Simulation summary

compound & space group & case & method & remark & result \\
\hline
strontium iron tungstate (Sr2FeWO6) & Fm-3m, no. 225 & FM ordering & BEEF-vdW & doubtful: the cell isn't fully relaxed & energy of formation -2.43 eV per atom \\
GaAl4SbAs4 & Imm2 & - & HLE17 & - & mean electron mass 0.11 electron masses \\
Ni3HgAlGa & Pmmm, no. 47 & biaxially strained by -0.5% in the (001) plane & PBEsol & - & density of states within about 0.4 eV of the Fermi level 0.473 states/eV per atom; energy relative to the unstrained cell 0.357 meV/atom; mean in-plane stress, positive in tension -0.933 GPa \\
KTiTe2 & R3m, no. 160 & - & r²SCAN & - & largest spin moment on one atom 0.986 μB \\